Calculated properties

* SiCl adsorbed on Co/Si-terminated CoSi(100) precovered with 16.2 Si per nm², 1.17 nm² cell: RPBE//rev-vdW-DF2 (remark: the same calculation in rev-vdW-DF2 missed its lab check on clean surfaces; the surface itself rearranges; the layer rearranges into a lower form than its reference; an adsorbed state may be short-lived; the layer is metastable) formation energy relative to SiH$_4$(g), HCl(g) and H$_2$(g) -1.48 eV, coverage-induced change in adsorption energy from the clean surface (positive if weaker) -0.64 eV
* adsorbed C atom on N-precovered Ru(0001), N precoverage 3.9 × 10¹⁴ cm⁻², 1.02 nm² cell: optB88-vdW//rev-vdW-DF2 (remark: the same calculation in rev-vdW-DF2 missed its lab check on clean surfaces; the layer rearranges into a higher form than its reference, and a lower one may exist; the search may have missed a lower arrangement of the layer) ΔE$_{form}$ (ref. CH$_4$(g) and H$_2$(g)) 2.04 eV, coverage-induced change in adsorption energy from the clean surface (positive if weaker) 0.89 eV
* an interstitial O2 molecule in amorphous InGaZnO4 of low density (5.24 g/cm³), at a site beside a void where it rests at charge 0 as a triplet O2 molecule, with O bonded to no metal, and O bonded to no metal, Fermi level at the conduction band minimum, against O2 gas: HISS (remark: a learned potential made the glass; not checked against measurements, and a related check on crystals missed; without dispersion; one site in one model) formation energy at charge 0 0.11 eV, formation energy at charge -1 -0.67 eV, formation energy at charge -2 -1.44 eV
* Ru(tmm) adsorbed on Ru/Si-terminated CsCl-type RuSi(110), tmm: trimethylenemethane: RPBE//rev-vdW-DF2 (remark: the same calculation in rev-vdW-DF2 missed its lab check) E$_{form}$ (ref. Ru(s), CH$_4$(g), H$_2$(g)) 5.71 eV
* CHCHC(O)CCHC on Mo(110): optB88-vdW//rev-vdW-DF2 (remark: the same calculation in rev-vdW-DF2 missed its lab check) formation energy relative to CH$_4$(g), H$_2$O(g) and H$_2$(g) 4.80 eV
* Ir(CH$_2$CHCH$_2$) on Ir(211): r2SCAN+rVV10//rev-vdW-DF2 (remark: the same calculation in rev-vdW-DF2 missed its lab check) E$_{form}$ (ref. Ir(s), CH$_4$(g), H$_2$(g)) 1.59 eV
* fluorine interstitial defect in a-In-Ga-O, In/Ga = 1/2, at a site where it rests at charge -1 as a fluoride ion, with F bonded to In at 2.11 Å, Ga at 2.12 Å, In at 2.46 Å, Fermi level at the conduction band minimum, against ½F2: HISS (remark: a learned potential made the glass; not checked against measurements; one site in one model) formation energy at charge -1 -3.88 eV
* hexagonal tungsten carbide (P$\bar{6}$m2, #187), Vac$_{C}^{0}$, rich limits set by the pure elements or spontaneous vacancies, ignoring other compounds: r²SCAN (remark: not checked against measurements) defect formation energy (W-rich) 2.17 eV, defect formation energy (C-rich) 2.64 eV